| Crystal | Symmetry | System | Functional | Remark | EA [eV] |
|---|---|---|---|---|---|
| GeSi3(100) surface | C2/m | H-terminated 6.3 Å slab | PBEsol | - | 3.54 |
| 3C-silicon carbide(110) surface | F-43m | H-terminated 20.1 Å slab | PBE | - | 3.51 |
| W2S3Se | Cm | ultrathin sheet, 2-layer | PBEsol | doubtful | 3.60 |
| Ga2NP(11-20) surface | P3m1 | 3.6-Å-thick slab | PBE | - | 3.15 |